| Formula | System | Theory | Q_Bader(Ru), q = 0 [e] |
|---|---|---|---|
| clausthalite (lead(II) selenide) | Ru at an interstitial site | r²SCAN+rVV10 | 0.05 |